Compound & Space group & System & Functional & Remark & Result \\
\hline
Rh(CH2CHCH2)(CO)2 on CO-precovered Rh(111) (7.9 CO/nm²) & - & 1.01 nm² surface supercell & rev-vdW-DF2 & this method missed its lab check on clean surfaces & binding energy to the surface (negative if bound) -2.18 eV; weakening of adsorption relative to the clean surface (positive if weaker) 1.08 eV \\
a-InGaO (In:Ga = 1:1) & - & O atom (bonded to 1 In and 3 Ga; 3.90 Å from the defect) at interstitial H (charge +1; as a hydroxyl; nearest metals Ga at 2.4 Å, In at 2.6 Å, In at 2.6 Å, In at 2.7 Å and In at 2.9 Å) & r2SCAN & not checked against measurements; a learned potential made the glass; without the cell's charged background, about 0.2 eV higher per unit of positive charge; with the core hole its sign may differ & O 1s binding energy shift in the initial-state approximation, relative to the O mean in the pristine film -0.36 eV; O 1s binding energy shift without final-state effects, relative to the same atom in the absence of the defect 0.08 eV \\
amorphous SiO2 surface with an OH density of 4.1 nm⁻² & - & reaction O-H* + O-SiF3* → (O)2SiF2* + HF (later ligand exchange; following O-H* + SiF4 → O-SiF3* + HF; the grafted Si is bonded to one O of the surface), surface cell area 1.45 nm² & RPBE//r2SCAN+rVV10 & r2SCAN+rVV10 missed its lab check on barriers; a higher saddle may lie on the way; one patch of a glass that a learned potential made & E_a 1.21 eV; reverse barrier height with respect to the products in their adsorbed state 0.57 eV \\
monoclinic zirconia & P2_1/c & point defect Au_Zr, net magnetization 1 μB (q = -2), 0 μB (q = -3), metastable geometry for q = -3 & DD-r2SCAN & such values missed their lab check & 0 K emission peak width (FWHM) for capture of a CBM electron by the -2 charge state 0.46 eV \\
amorphous HfO2 with a surface fluorine density of 6.7 nm⁻² & - & F atom (bonded to 2 Hf of the surface) of reacted XeF2 (split into Xe (with no bond to the surface) and 2 × F (on Hf)), 0.84 nm⁻² coverage & HSE06 ΔSCF on r2SCAN+rVV10 geometries & its lab check passed, but had no case like this; one small patch, and a learned potential made the glass; the surface is metastable, as it has a lower form; other products may be lower & E_B(F 1s) (adsorbate-free surface E_vac = 0, calibrated to one experimental line) 691.54 eV \\
tin dioxide & P4_2/mnm & cleavage fracture on (101) planes, structure type: rutile, bulk interlayer distance at the cut: 1.03 Å, termination: O on each side & HSE06 on r2SCAN geometries & not checked against measurements & relaxed W_sep (1×1 cell, total for the two surfaces) 3.26 J/m^2 \\
an O vacancy near the interface of orthorhombic HfO2(100) on amorphous Al2O3 & - & 1.9 Å into the amorphous Al2O3 from interface 2, at a site bonded to 3 Al & HISS & one site in one model; a metastable level in HSE06; not converged with the cell's size; the same calculation in HSE06 missed its lab check & defect charge transition energy (+1/0) above the valence band edge of orthorhombic HfO2 3.72 eV \\
a-InZnO (In:Zn = 1:5) & - & In atom (bonded to 5 O at 2.10 to 2.19 Å), undefected host, quenched structure no. 4 & HSE06 on r2SCAN geometries & such values missed their lab check, which had only other elements; a learned potential made the glass & C_Q(¹¹⁵In) 133 MHz \\
reaction 2/3 Al(CH3)3(g) + MoO2I2(g) → Mo(s) + 2/3 AlI3(g) + 2 CO(g) + 3 H2(g) & - & - & ωB97M-V with measured sublimation enthalpies & this method missed its lab check & ΔH_298K for the reaction 0.24 eV \\
bulk solid phase of LaCl3 & P63/m & etch reaction LaCl3(s) + 2 Hacnac(g) → LaCl(acnac)2(g) + 2 HCl(g) (acnac = 4-iminopent-2-en-2-olate) & RPBE//r2SCAN+rVV10 & only r2SCAN+rVV10 has a lab check's verdict & net reaction energy per atom removed 1.73 eV \\
the reaction ZrCp2Cl2* + AlCl3* → ZrCp2Cl* + AlCl4* on Al-terminated D023-ZrAl3(110) & - & - & harmonic transition-state theory on r2SCAN+rVV10//rev-vdW-DF2 & the same calculation in rev-vdW-DF2 missed its lab check on barriers; a lower minimum lies just before the saddle; only an estimate, as no saddle converged; further bonds break past the saddle & base-10 logarithm of the per-site forward rate constant in s⁻¹ at 200 °C and unit coverages 7.8; base-10 logarithm of the per-site forward rate constant in s⁻¹ at 300 °C and unit coverages 8.6; base-10 logarithm of the per-site forward rate constant in s⁻¹ at 400 °C and unit coverages 9.1 \\
interstitial O near the interface of amorphous Al2O3 on amorphous InGa3Zn2O8 & - & 3.6 Å into the amorphous Al2O3 from interface 1, bonded to 1 Al + 1 O at charge +1, bonded to 4 Al at charge -2 & r2SCAN & one site in one model; a metastable level in HSE06; the same calculation in HSE06 missed its lab check & defect level (-1/-2) above E_V of a-InGa3Zn2O8 1.43 eV \\
Ta_Ga-doped α-Ga2O3 (R-3c) at 3.12% Ga-site occupancy (1.3×10^21 cm^-3) & - & q = 0 dopants in a periodic supercell, undoped-host r2SCAN lattice parameters, 1 site symmetry, scalar-relativistic & r2SCAN & not checked against measurements; another form is close in energy, and other methods may prefer it & mean energy of the third-lowest majority-spin Ta d conduction-band level relative to the VBM 5.01 eV; bottom of the third-lowest majority-spin Ta d level in the conduction band (above the valence band edge) 4.93 eV; top of the third-lowest majority-spin Ta d level in the conduction band (above the valence band edge) 5.08 eV; occupation of the third-lowest majority-spin Ta d level in the CB 0.0 %; share on Ta of the third-lowest majority-spin Ta d level in the conduction band 72 % \\
Lu substitutional at the W site of freestanding single-layer 2H-WS2 & - & - & rev-vdW-DF2 & a lower bound, as the guest's own compounds aren't counted; not checked against measurements & zero-charge defect formation energy, tungsten-rich growth conditions, bulk hcp Lu as reference phase 0.67 eV; zero-charge defect formation energy, sulfur-rich growth conditions, bulk hcp Lu as reference phase -1.82 eV \\
β-gallium oxide & - & point defect Gd_Ga, octahedral Ga site, neutral charge state, defect concentration 1 × 10²⁰ cm⁻³ & PBEsol (partly with r2SCAN force constants) + T-matrix and Boltzmann transport & the same calculation in r2SCAN missed its lab check; the longest shear waves are probably too slow & mean defect-induced phonon scattering rate at 1 THz 1.3 ns⁻¹ \\
an O vacancy near the interface of SiO2 on the polar faces of 4H-SiC (model 3) & - & 4.4 Å into the amorphous SiO2 from interface 2, the C face, (000-1), of 4H-SiC against SiO2, at a site bonded to 2 Si & HSE06 & one site in one model; one charge is only metastable; this method missed its lab check & thermodynamic charge-state transition energy (+2/0) measured from the valence band top of 4H-SiC -0.45 eV; +2/0 ionization level below the CBM of 4H-SiC 3.58 eV; defect level (+2/0) above E_V of a-SiO2 2.07 eV; trap depth below the conduction band of amorphous SiO2, +2/0 transition 5.40 eV; thermodynamic charge-state transition energy (+1/0) measured from the valence band top of 4H-SiC -1.47 eV; +1/0 ionization level below the CBM of 4H-SiC 4.61 eV \\
adsorbed SiHCl3 → adsorbed SiHCl2 + adsorbed Cl on Ni/Si-terminated NiSi(111) bearing 1.9 acac ligands per nm² & - & 1.54 nm² cell, acac: acetylacetonate & harmonic transition-state theory on RPBE//rev-vdW-DF2 & the path may rise further; only an estimate, as no saddle converged; the reactant is unbound in this method, so this means little & log10 k_fwd (s⁻¹) at 200 °C 2.2; log10 k_fwd (s⁻¹) at 300 °C 3.8; log10 k_fwd (s⁻¹) at 400 °C 5.0 \\
vacuum-separated Hf0.5Zr0.5O2 (101) slab containing 16 cation planes and constructed from the non-centrosymmetric orthorhombic structure (space group Pca2_1) & - & P ∥ c, alternating Hf/Zr planes, unpassivated & one-shot HSE06 on r2SCAN+rVV10 orbitals and geometries & not checked against measurements; it may have no barrier to the lower form; only metastable; the k-mesh can miss a band edge & ionization potential (IP) on the positive-polarization side 3.36 eV; ionization energy (IE) at the face with negative polarization charge 7.36 eV; electron affinity χ of the positively poled surface 1.45 eV; depth of the conduction band minimum below the vacuum level of the negative polar face 5.45 eV; computed band gap E_g (counting any surface states) 1.91 eV \\
GaN (P63mc) with Sc on 2.78% of the Ga sites (1.2×10²¹ cm⁻³) & - & periodic array of neutral dopants, at the undoped r2SCAN lattice, no spin-orbit coupling & r2SCAN & not checked against measurements & center of gravity of the scandium d level in the conduction band referenced to the valence band maximum 4.88 eV; lowest energy of the scandium d level in the conduction band, referenced to the top of the valence band 4.53 eV; high-energy edge of the scandium d level in the conduction band, measured from the top of the valence band 5.82 eV; filling factor of the Sc d level inside the conduction band (CB) 0.0 %; Sc character of the Sc d level in the conduction band 49 % \\
the reaction Ti(C6H6)2* → Ti(cyclo[CCHCHCHCHCH])(C6H6)* + H* on N/Ti-terminated TiN(100) & - & - & rev-vdW-DF2 & this method puts whole depositions too far uphill & energy of reaction with all species adsorbed separately 0.05 eV \\
SiH3Cl(ads) → SiH3(ads) + Cl(ads) on Si-terminated CoSi2(111) at an EtCp precoverage of 3.4 nm⁻² & - & 1.49 nm² surface supercell & optB88-vdW//rev-vdW-DF2 & not checked against measurements; the layer rearranges into a lower form than its reference; the surface itself rearranges; the layer has a lower arrangement that the search missed & energy of reaction with all species adsorbed separately -0.41 eV \\
added oxygen atom in amorphous W2N & - & one simulation cell, preferred (lowest-energy) site, with W at 2.08, 2.22, 2.30, 2.37, 2.46 Å, ZPE neglected & r2SCAN & not checked against measurements; the glass itself settled at a site, which makes this unsure; a cell of the glass isn't fully settled; a most stable site has a host atom moved to another place, and a lower one may have been missed; a learned potential made the glass & energy of solution per solute atom at the most favorable site with respect to gas-phase triplet O2 -3.65 eV \\
acid-mediated (H3O⁺) hydrolytic rupture of the Ge–O bond in the oxidized-SiGe model compound Ge(OH)3-OSiH3 in water & - & extra explicit waters: 6, etchant: 1 M, mechanism: associative & B3LYP-D4/C-PCM & this method missed its lab check; probably too high, as the hydronium must stay beside the bond & Gibbs free energy at 25 °C of the upper point relative to the lower point (points taken from the ωB97M-V barrier) 47.3 kJ mol⁻¹ \\
NbC & Fm-3m & Ti on Nb's site & r2SCAN & - & Bader charge on Ti 1.77 e; magnetic moment on the Ti atom 0 μ_B; defect relaxation volume -2.1 Å³; shortest Ti-C interatomic distance 2.20 angstrom \\